Computed values

| formula | symmetry | functional | result |
|---|---|---|---|
| ZnCoSe2 | #122 | r²SCAN+rVV10 | shear modulus of elasticity 28 GPa; modulus of elasticity in tension 74 GPa |
| gadolinium iodide | #148 | r²SCAN+U ΔSCF, scaled to measurement | estimated energy of the first Ce³⁺ 4f–5d absorption band 2.98 eV |